First-principles data

[strained cells' stresses (r2SCAN+rVV10)] Rb6AlSb3 [P21/m], temperature: 300, carriers: electrons, doping: 19: longitudinal (P-wave) modulus fed into AMSET = 27 GPa
[strained cells' stresses (r2SCAN+rVV10)] Cd2SnSiAs4 [I-4]: longitudinal (P-wave) modulus fed into AMSET = 103 GPa
[strained cells' stresses (r2SCAN+rVV10)] PbSbO2Cl [Cmcm]: longitudinal (P-wave) modulus fed into AMSET = 101 GPa
[strained cells' stresses (r2SCAN+rVV10)] LiHgI3 [Cmc21]: longitudinal (P-wave) modulus fed into AMSET = 24 GPa
[strained cells' stresses (r2SCAN+rVV10)] GaCl2 [Pnna]: longitudinal (P-wave) modulus fed into AMSET = 27 GPa
[strained cells' stresses (r2SCAN)] SrTa8O14 [Pbam]: longitudinal (P-wave) modulus fed into AMSET = 361 GPa
[strained cells' stresses (r2SCAN+rVV10)] hexagonal Y2O2S: longitudinal (P-wave) modulus fed into AMSET = 226 GPa
[strained cells' stresses (r2SCAN+rVV10)] Cu2CdSiTe2S2 [Fmm2]: longitudinal (P-wave) modulus fed into AMSET = 99 GPa